Simulation summary

r2SCAN predicts that FePtAl2 (P4/mmm) has a reflectance trough wavelength of 660 nm and a reflectance at the dip of 44 %.
r²SCAN+U gives TlLa2NiO6 (P21/c) a closest Ni–O contact distance of 1.91 Å, a closest Tl–O contact distance of 2.16 Å and a closest La–O contact distance of 2.39 Å.